DFT results

compound  space group  method  result
La<sub>2</sub>PdAu<sub>3</sub>Al<sub>4</sub>  P-4m2  r²SCAN  mean Bader atomic volume of lanthanum 22.2 Å^3; mean Bader atomic volume of palladium 25.3 Å^3; mean Bader atomic volume of gold 32.8 Å^3; mean Bader atomic volume of aluminum 9.2 Å^3
Y<sub>2</sub>Au<sub>3</sub>In<sub>5</sub>  Cmc2<sub>1</sub>  r²SCAN  mean Bader atomic volume of yttrium 17.0 Å^3; mean Bader atomic volume of gold 27.3 Å^3; mean Bader atomic volume of indium 22.1 Å^3